* InAgGeSe4 (space group I-4, No. 82), neutral silver vacancy (V_Ag), 35-atom supercell, referenced to the pure elements: SevenNet-0 (machine-learned potential) defect formation energy 0.63 eV
* Ag5Cu3 (space group R3m): PET-OMat-S (machine-learned potential) volume 15.7 Å3/atom
* Y3PAs2 (space group Immm): HSE06 electronic DOS in a window of about ±0.4 eV centered on the Fermi energy 0.064 states/eV per atom
* Sb6S2Te7 (space group C2/m, No. 12): PET-MAD-S 1.6+D3(BJ) (machine-learned potential) min. optical phonon freq. at Γ (imag. as negative) -37.25 1/cm
* ordered Cs0.5Rb0.5NaS (space group P4mm, No. 99), lithium dopant on a sodium site (Li_Na), 1 in every 8 substituted: HSE06 energy of substitution -0.20 eV
* MnAsS4 (space group C2/m, No. 12), 2D form, 2 layers thick: HSE06 calculated electronic band gap 0.00 eV
* V3Ta3Si2Ge (space group P-6, No. 174): SevenNet-l3i5 (machine-learned potential) volume 14.9 Å3/atom
* Hf3Ti4N7 (space group I4mm), C substituting for N (site 1 of 7), 14.3% C: PBEsol electronic DOS in a window of about ±0.4 eV centered on the Fermi energy 0.344 states/eV per atom
* Al2MgB6(10-10) surface (space group P6/mmm, No. 191), 9.1 Å thick: MS-B86bl (remark: doubtful) work function Φ 4.95 eV
* CoCu2 (space group P-6m2), (11-20) surface, 6.2 Å film: HSEsol electronic DOS in a window of about ±0.2 eV centered on the Fermi energy 0.233 states/eV per atom, spin polarization near the Fermi level -13.61 %, largest single-site spin moment (m_max) 2.141 μB
* Al3AgBa (space group I4mm, No. 107), neutral barium vacancy (V_Ba), 25-atom supercell, referenced to the pure elements: PBEsol defect formation energy 3.39 eV
* Ag3PS3 (space group R3c, No. 161): MACE-MPA-0 (machine-learned potential) (remark: doubtful: it relaxed to a cell whose proportions differ from the given one's by over 8%) Voigt–Reuss–Hill shear modulus 8.02 GPa, isotropic Young's modulus in the Voigt–Reuss–Hill (VRH) scheme 22.23 GPa, elastic stiffness coefficient c11 41.19 GPa, elastic stiffness coefficient c12 22.71 GPa, elastic stiffness coefficient c13 27.89 GPa, elastic stiffness coefficient c33 59.64 GPa
* Au2Nb (space group I4/mmm, No. 139): HISS (remark: doubtful) electronic DOS in a window of about ±0.2 eV centered on the Fermi energy 0.504 states/eV per atom, avg. Fermi velocity v_F 7.652 10⁵ m/s
* CuNiSr2P2(11-20) surface (space group P-6m2, No. 187), 9.9 Å thick: r2SCAN electronic DOS in a window of about ±0.2 eV centered on the Fermi energy 0.461 states/eV per atom
* Ga6P5Sb(010) surface (space group Cm, No. 8), 17.6 Å thick: mBEEF (remark: doubtful: it includes the strain energy of another functional's geometry) E_surf 0.86 J/m²
* SrAl4O7 (space group C2/c), P substituting for Al (site 2 of 2), 1 in 16: r2SCAN+D3(BJ) calculated largest gap near E_F 3.239 eV, calculated ε(lowest unoccupied) − ε(highest occupied) 3.239 eV [measured: SrAl4O7 (C2/c): optical gap = 5.11 eV (powder, doped with 15% Dy3+, combustion synthesis, UV absorption)]